Computed values

Compound; Symmetry; System; Functional; Remark; Result
Ba4AsPO; Cmcm; holes; HSE06 + spin-orbit coupling; -; "Seebeck coefficient at 600 K (doping 1e+18 per cm³) 565 μV/K; Seebeck coefficient at 600 K (doping 1e+19 per cm³) 371 μV/K; Seebeck coefficient at 600 K (doping 1e+20 per cm³) 207 μV/K; Seebeck coefficient at 600 K (doping 1e+21 per cm³) 101 μV/K"
BaVO2(AsO4); P21/c; electrons; r²SCAN + spin-orbit coupling; The electrons are so heavy that they may hop rather than move in bands, which the calculation assumes; "Seebeck coefficient at 600 K (doping 1e+18 per cm³) -770 μV/K; Seebeck coefficient at 600 K (doping 1e+19 per cm³) -572 μV/K; Seebeck coefficient at 600 K (doping 1e+20 per cm³) -373 μV/K; Seebeck coefficient at 600 K (doping 1e+21 per cm³) -167 μV/K"
NZP-type BaTi₄(PO₄)₆; -; n-type conduction; HSE06 + spin-orbit coupling; The electrons are so heavy that they may hop rather than move in bands, which the calculation assumes; "Seebeck coefficient at 600 K (doping 1e+18 per cm³) -840 μV/K; Seebeck coefficient at 600 K (doping 1e+19 per cm³) -642 μV/K; Seebeck coefficient at 600 K (doping 1e+20 per cm³) -444 μV/K; Seebeck coefficient at 600 K (doping 1e+21 per cm³) -247 μV/K"
Cu₂Nb₈O₂₁; C2/m; p-type carriers; HSE06 + spin-orbit coupling; The holes are so heavy that they may hop rather than move in bands, which the calculation assumes; "Seebeck coefficient at 600 K (doping 1e+18 per cm³) 806 μV/K; Seebeck coefficient at 600 K (doping 1e+19 per cm³) 607 μV/K; Seebeck coefficient at 600 K (doping 1e+20 per cm³) 408 μV/K; Seebeck coefficient at 600 K (doping 1e+21 per cm³) 205 μV/K"
PdS2; C2/m; holes; r²SCAN + spin-orbit coupling; The undoped crystal's own electrons and holes change the coefficient by 10 μV/K or more up to 10¹⁹ per cm³ at 300 K, up to 10²⁰ at 600 K and up to 10²⁰ at 900 K, and the second set's often at heavier doping and lower temperature too. Those values, of which some even have their sign reversed, hang on the gap, and on giving electrons and holes the same relaxation time. r2SCAN usually makes a gap too narrow. HSE06 gives these bands a gap of 0.84 eV; "Seebeck coefficient at 600 K (doping 1e+18 per cm³) -65 μV/K; Seebeck coefficient at 600 K (doping 1e+19 per cm³) -13 μV/K; Seebeck coefficient at 600 K (doping 1e+20 per cm³) 199 μV/K; Seebeck coefficient at 600 K (doping 1e+21 per cm³) 80 μV/K"
LaYCu₂O₄; P3̄m1; n-type conduction; HSE06 + spin-orbit coupling; -; "Seebeck coefficient at 600 K (doping 1e+18 per cm³) -677 μV/K; Seebeck coefficient at 600 K (doping 1e+19 per cm³) -479 μV/K; Seebeck coefficient at 600 K (doping 1e+20 per cm³) -284 μV/K; Seebeck coefficient at 600 K (doping 1e+21 per cm³) -111 μV/K"
Sr2ZnTeO6; C2/m; electrons; r²SCAN + spin-orbit coupling; -; "Seebeck coefficient at 600 K (doping 1e+18 per cm³) -453 μV/K; Seebeck coefficient at 600 K (doping 1e+19 per cm³) -259 μV/K; Seebeck coefficient at 600 K (doping 1e+20 per cm³) -97 μV/K"
GaTaO4; C2/m; electrons; HSE06 + spin-orbit coupling; -; "Seebeck coefficient at 600 K (doping 1e+18 per cm³) -668 μV/K; Seebeck coefficient at 600 K (doping 1e+19 per cm³) -470 μV/K; Seebeck coefficient at 600 K (doping 1e+20 per cm³) -275 μV/K; Seebeck coefficient at 600 K (doping 1e+21 per cm³) -107 μV/K"